Formula & Symmetry & Case & Theory & Remark & Result \\
\hline
transition state 3 in the aqueous-phase In–P scission of the InP model cluster In(OH)$_{2}$(H$_{2}$O)-PH$_{2}$ by HF & - & 2 further explicit waters, etchant at 1 mol/L, a path on which the metal first binds the new group; at this point: In-P breaks & B3LYP-D4/C-PCM & - & In(central)–P(leaving) bond length 3.517 Å; magnitude of the imaginary frequency ν‡ 46 cm-1 \\
HfO$_{2}$:(Y,Nb) in the polar Pca2₁ phase, on 6.25% and 6.25% of cation sites respectively & - & (001) film at -2% biaxial strain, one quasi-random Hf28Y2Nb2O64 cell, uniform polarization reversal with oxygen crossing the cation planes, through Pbcm & LDA & the same calculation in r2SCAN+rVV10 missed its lab check; real films switch at far lower fields & intrinsic coercive field for forward switching, from the steepest slope of the energy path 21.9 MV/cm; homogeneous-switching coercive field from the path's steepest slope, backward 22.8 MV/cm \\
single Al atom on freestanding 1T-SnS$_{2}$ monolayer with two S vacancies at nearest sites on opposite faces & - & at its deepest site & r²SCAN+rVV10 & a lower state that displaces an atom of the sheet isn't counted & atom-to-midplane distance of the sheet 1.15 Å \\
one S atom on an unsupported h-BN monolayer with a 21.8° misorientation tilt boundary of five- and seven-membered rings bearing B–B bonds & - & the relaxed defect's two sides differ, and one is called the upper & rev-vdW-DF2 on r²SCAN+rVV10 geometries & r2SCAN+rVV10 missed the one such barrier measured; bonds of the sheet break open; partly strain, at r2SCAN+rVV10's lattice constant & energy of the penetration transition state with respect to the isolated atom 1.07 eV; saddle-point energy for passage through the sheet, relative to the pristine-sheet adatom 2.04 eV \\
wurtzite ZnO & P63mc & Cu on Zn's site next to Li on Zn's site, charge -1, spin 1/2, about Cs symmetry, nucleus: Zn with 4 O at 1.97 to 1.98 Å, 3.25 Å from the atom with the most spin, mean of 2 alike & PBEsol on HSE06 geometries & - & zinc-67 nuclear quadrupole coupling constant (NQCC) -0.91 MHz; net spin within the atom's Voronoi cell 0.006 electrons \\
amorphous SiO$_{2}$ with an orthorhombic Hf$_{0.5}$Zr$_{0.5}$O$_{2}$(100) overlayer & - & Si atom (bonded to 4 O at 1.59 to 1.64 Å; 2.2 Å from the defect's centre; 1.5 Å into the amorphous SiO2 from the interface) at an O vacancy (charge +2; 0.6 Å into the amorphous SiO2 from the interface) in a stack & HSE06 ΔSCF & atoms' shifts narrowly missed their lab check; one small model of the interface; the alloy is an ordered stand-in; includes a wider rearrangement of the stack; atoms move off their sites; the frozen core made Si's shifts 12% too large in test molecules & Si 2p CLS vs. mean BE inside defect-free a-SiO$_{2}$ 0.14 eV \\
bond cleavage in adsorbed MoO$_{2}$I yielding MoOI* + O* on the Mo/Si termination of tetragonal MoSi$_{2}$(110) & - & - & RPBE//rev-vdW-DF2 & - & activation barrier relative to the adsorbed reactant 0.53 eV \\
α-quartz SiO2 & P3221 & Zr on Si's site next to interstitial Na, charge 0, spin 1/2, about C1 symmetry, nucleus: O with 1 Si at 1.59 Å, 1 Zr at 2.06 Å and 1 Na at 2.25 Å, 2.06 Å from the atom with the most spin & DD-PBE0 on HSE06 geometries & this charge is never the stable one & isotropic ¹⁷O HFCC -1.02 MHz; anisotropic part b of the ¹⁷O hyperfine interaction (A∥ = a$_{iso}$ + 2b) -3.59 MHz; ¹⁷O nuclear quadrupole coupling e²Qq/h -2.93 MHz; net spin within the atom's Voronoi cell 0.053 electrons \\
excess bromine atom in a-WN & - & in one cell, at the most stable site, with nearby atoms W 2.55, W 2.73, N 2.79, N 2.81, W 2.84, N 2.88 Å away, without zero-point energy & PBEsol on rescaled r²SCAN geometries & not checked against measurements; a most stable site has a host atom moved to another place, and a lower one may have been missed; a learned potential made the glass & absorption energy per atom at the most stable site relative to Br$_{2}$ gas 0.29 eV \\
a-InGaO (In:Ga = 1:5) & - & Ga atom (bonded to 4 O; 3.01 Å from the defect) at an O vacancy holding two H (charge 0; as two H on metals; the missing O was bonded to 1 In and 2 Ga; nearest metals Ga at 2.0 Å, In at 2.0 Å, Ga at 2.4 Å, Ga at 3.0 Å and Ga at 3.2 Å) & r²SCAN & not checked against measurements; a learned potential made the glass; with the core hole its sign may differ & initial-state gallium 1s core-electron binding energy minus its mean value in the film without defects 0.05 eV; initial-state Ga 1s core-level binding energy shift relative to the same atom in the defect-free structure 0.09 eV \\
initial complex formed between Ti(NH$_{2}$)$_{3}$Br and NH$_{3}$ in the gas phase before protolytic cleavage to Ti(NH$_{2}$)$_{4}$ and HBr & - & singlet & PBE0-D3(BJ)//ωB97X-D3(BJ) & not checked against measurements & H(298 K) − ΣH(free reactants, 298 K) -37.9 kJ/mol \\
interstitial O defect in the near-interface region of an amorphous HfO$_{2}$/monolayer MoS$_{2}$ stack & - & 0.4 Å into the monolayer MoS2 from interface 1, bonded to 3 Hf at charge +1, bonded to 3 Hf at charge -2 & r²SCAN+rVV10 & one site in one model; includes a wider rearrangement of the stack; the defect moves or rebonds away from this site; not converged with the cell's size; its depth differs with its charge; the same calculation in HSE06 missed its lab check & energy separation from the monolayer MoS$_{2}$ VBM up to the (0/-2) transition level 1.35 eV \\
amorphous In-Ga-Zn oxide (In:Ga:Zn = 4:1:1) & - & In atom (with a share of the trapped electrons; neighbours O at 2.08, 2.09, 2.15 and 2.22 Å; nearest metal In at 3.08 Å; 2.03 Å from the defect) at an O vacancy (charge 0; the missing O was bonded to 4 In; nearest metals In at 1.8 Å, In at 2.0 Å, In at 2.4 Å, In at 2.7 Å and In at 3.6 Å) & r²SCAN & such values missed their lab check, which had only other elements; a learned potential made the glass; it may ionize in a larger cell & indium-115 quadrupolar coupling C_Q 291 MHz; electric-field-gradient (EFG) asymmetry η 0.35 \\
amorphous multicomponent oxide with In, Ga and Zn cations in a mole ratio of 2:3:1 & - & O atom (bonded to 1 In and 2 Ga at 1.83 to 2.12 Å), defect-free, quenched sample 7 & HSE06 on r²SCAN geometries & such values missed their lab check; a learned potential made the glass & ¹⁷O quadrupolar coupling constant C_Q 5.61 MHz \\
t-HfO$_{2}$ (100) slab in vacuum (P42/nmc, 8 cation layers) & - & indexed on a 3.6 × 3.6 × 5.2 Å cell, with 4 H2O taken up on each face per 37 Å² cell & one-shot HSE06 on r²SCAN+rVV10 orbitals and geometries & not checked against measurements; it may have no barrier to the lower form; some molecules are loosely bound and turn easily; sensitive to the arrangement of H; only metastable; the k-mesh can miss a band edge & χ (bulk CBM, lower-E$_{vac}$ side) 1.68 eV \\
oxygen vacancy (V_O) in the vicinity of the Al$_{2}$O$_{3}$/GaN(0001) interface & - & 1.1 Å into the amorphous Al2O3 from interface 2, the N face, (000-1), of GaN against Al2O3 & r²SCAN & one site in one model; shallow levels aren't counted; a nearby site is lower; a lower state of another sort isn't counted; the defect moves or rebonds away from this site; a lower structure may be missing & thermodynamically stable charge state for E$_{F}$ at the GaN valence band maximum 2 e; stable charge state at the CBM of GaN 0.00 e \\
hydrogen-terminated diamond(100) (2×1), a single H on every dimer atom, after 3.0 HCl per nm² have adsorbed & - & 1.01 nm² cell & r²SCAN+rVV10 & a rebuilt layer, which a real surface needn't reach; this method missed its lab check on level shifts & change in the vacuum level from the unmodified surface, with potentials aligned deep in the slab 0.73 eV \\
interstitial Fe atom in organosilicate glass (SiCOH) with CH3:Si = 1:1 & - & charge +1, mean over cells & r²SCAN & the glass is a bond-switching model & QTAIM charge of Fe at the transition state of migration 0.85 e; total magnetic moment at the transition state of migration 3 μB; closest-atom distance from Fe in the transition-state configuration for migration 1.83 Å; deformation energy of the glass at the diffusion transition state 0.62 eV \\
CoSi$_{2}$ & Fm-3m, cubic & cleavage through a sheet of interstitial H in the (111) plane, fluorite-type structure, 2.05 H per nm² or 1 per 4 primitive cells of the plane, neutral cell, cut between atomic planes 1.53 Å apart, with Si outermost on both sides, with H on the relaxed surface after cleaving & r²SCAN & - & vacuum work function (of the face with H) 5.03 eV \\
cyclo[CCHCHCHCHCH](ads) + O(ads) → cyclo[CCCHCHCHCH](ads) + OH(ads) on Rh(100) & - & - & r²SCAN+rVV10//rev-vdW-DF2 & not checked against measurements & ΔE of reaction with adsorbates at infinite separation -0.05 eV \\
HfZrO4 & Pc & S on O's site, on the O site with 2 Hf + 1 Zr neighbours at a mean 2.11 Å, net spin 1 μB at charge +1 and 0 μB at charge 0 & HSE06 & one charge is never the lowest (negative U); the host also self-traps holes; such barriers missed their lab check, and real ones can be far lower & classical barrier for hole capture at charge state 0 (configuration-coordinate diagram) 0.13 eV; E$_{b}$ (Marcus), hole capture, q = 0 0.08 eV \\
TaN & P-62m, hexagonal & He trapped at a vacancy of Ta, the lowest of the inequivalent Ta sites & r²SCAN & not checked against measurements & common logarithm of the vacancy content per matrix atom that puts half of the He in He–vacancy complexes at 100 °C -54.6; common logarithm of the vacancy content per matrix atom that puts half of the He in He–vacancy complexes at 400 °C -30.3; common logarithm of the vacancy content per matrix atom that puts half of the He in He–vacancy complexes at 800 °C -19.0 \\
bare (100)-oriented germanium surface with asymmetric dimers in a primitive (2×2) pattern & - & Si atom (in Cl5Si2; bonded to 2 Cl and Si, and to Ge of the surface) of reacted Si2Cl6 (split into Cl5Si2 (on Ge) and Cl (on Ge)), coverage 0.78 per nm² & r²SCAN ΔSCF on r²SCAN+rVV10 geometries & its lab check passed, but had no case like this; other products may be lower & Si 2p3/2 core-level binding energy (CLBE, from the surface's pre-adsorption vacuum level, aligned to one measured peak) 106.41 eV \\
amorphous In-Ga oxide (In:Ga = 1:1) & - & O atom (bonded to 1 In and 2 Ga; 3.65 Å from the defect) at an O vacancy with one H 2.1 Å away (charge -1; as H on metal; the missing O was bonded to 1 In and 2 Ga; the metals nearest to the vacant site are Ga at 1.4 Å, In at 1.7 Å, Ga at 2.5 Å, Ga at 3.4 Å and Ga at 3.4 Å) & r²SCAN & such values missed their lab check; a learned potential made the glass; the structure isn't a minimum in HSE06; metals trap two of the electrons, and in HSE06 such forms are almost never as stable as charge +1 & ¹⁷O quadrupolar coupling constant C_Q 6.29 MHz; electric-field-gradient (EFG) asymmetry η 0.34 \\